Simulation summary

1. BaHgS2 [#26]: r²SCAN+rVV10 and r²SCAN single-crystal elastic constant C44 26.5 GPa, single-crystal elastic constant C55 16.1 GPa, single-crystal elastic constant C66 19.0 GPa
2. NiIn2GeO6 [#146]: r²SCAN+U and HSE06 single-crystal elastic constant C15 7.4 GPa
3. CdGeAsP [#9]: r2SCAN meta-GGA single-crystal elastic constant C46 -0.3 GPa
4. Bi6HfO8(PO4)2 [C2]: r2SCAN meta-GGA single-crystal elastic constant C46 1.8 GPa
5. BiGa2Al(BO3)4 [#5]: r2SCAN meta-GGA single-crystal elastic constant C44 61.4 GPa, single-crystal elastic constant C55 99.9 GPa, single-crystal elastic constant C66 93.3 GPa, single-crystal elastic constant C15 -30.2 GPa, single-crystal elastic constant C25 -44.4 GPa, single-crystal elastic constant C35 -38.8 GPa
6. Cs2Hg3I8·H2O [#8]: r²SCAN+rVV10 and r²SCAN single-crystal elastic constant C46 -2.0 GPa
7. Li2EuGeS4 [#121]: r²SCAN and HSE06 single-crystal elastic constant C11 91.5 GPa, single-crystal elastic constant C12 27.0 GPa, single-crystal elastic constant C13 30.3 GPa, single-crystal elastic constant C33 57.9 GPa, single-crystal elastic constant C44 27.8 GPa, single-crystal elastic constant C66 29.4 GPa
8. plumbous oxide (PbO) [#31]: r²SCAN+rVV10 and r²SCAN single-crystal elastic constant C11 112 GPa, single-crystal elastic constant C12 11.9 GPa, single-crystal elastic constant C13 11.2 GPa, single-crystal elastic constant C22 36.6 GPa, single-crystal elastic constant C23 11.6 GPa, single-crystal elastic constant C33 49.7 GPa
9. BiIn3S4 [#9]: r²SCAN+rVV10 and r²SCAN single-crystal elastic constant C11 74.6 GPa, single-crystal elastic constant C12 28.8 GPa, single-crystal elastic constant C13 28.3 GPa, single-crystal elastic constant C22 61.9 GPa, single-crystal elastic constant C23 24.1 GPa, single-crystal elastic constant C33 50.9 GPa
10. Cu2ZnSiS4 [Pmn21]: r2SCAN meta-GGA single-crystal elastic constant C11 138 GPa, single-crystal elastic constant C12 65.1 GPa, single-crystal elastic constant C13 50.5 GPa, single-crystal elastic constant C22 136 GPa, single-crystal elastic constant C23 51.4 GPa, single-crystal elastic constant C33 177 GPa
11. BaSrAl4O8 [#44]: r2SCAN meta-GGA single-crystal elastic constant C44 56.3 GPa, single-crystal elastic constant C55 50.2 GPa, single-crystal elastic constant C66 49.6 GPa
12. beta-mercury diiodate: r²SCAN+rVV10 and r²SCAN single-crystal elastic constant C11 68.0 GPa, single-crystal elastic constant C12 42.6 GPa, single-crystal elastic constant C13 31.6 GPa, single-crystal elastic constant C22 69.5 GPa, single-crystal elastic constant C23 37.3 GPa, single-crystal elastic constant C33 68.1 GPa
13. Mg4CdSe5 [#156]: r²SCAN+rVV10 and r²SCAN single-crystal elastic constant C11 74.4 GPa, single-crystal elastic constant C12 43.5 GPa, single-crystal elastic constant C13 36.9 GPa, single-crystal elastic constant C33 78.2 GPa, single-crystal elastic constant C44 14.5 GPa, single-crystal elastic constant C14 -0.1 GPa
14. IrSbS [Pca21]: r2SCAN meta-GGA single-crystal elastic constant C44 84.2 GPa, single-crystal elastic constant C55 79.7 GPa, single-crystal elastic constant C66 84.8 GPa
15. AgIn2SbO6 [R3]: r2SCAN meta-GGA single-crystal elastic constant C15 4.2 GPa
16. MgZn2S3 [#36]: r2SCAN meta-GGA single-crystal elastic constant C44 26.2 GPa, single-crystal elastic constant C55 24.5 GPa, single-crystal elastic constant C66 27.4 GPa